formula  symmetry  method  result  observed
monoclinic AlGaSc2O6  Cm  vdW-DF-cx  electron effective mass 0.47 m₀  -
cubic tin disulfide (SnS2)  Fd-3m  PET-OMat-S (machine-learned potential)  heat of formation -0.38 eV atom⁻¹  SnS2 (P-3m1): formation enthalpy = -154 kJ/mol (298 K)
Ti3ReS5Se3  P3m1  r²SCAN+D3(BJ)-ATM  density of states within about 0.4 eV of the Fermi energy 0.339 states/eV per atom  -
tetragonal CrCdF4  I4/mcm  DFT (PBE)  heat of formation -2.21 eV atom⁻¹  -